Simulation summary

compound, case, theory, remark, "segregation energy at the most stable site, relative to the most stable site in bulk Ir (negative = bound) [eV]"
fcc Ir Σ5(001) twist GB with Cl solute, 1.35 solute atoms/nm², DFT-r2SCAN, this method missed its lab check, -2.05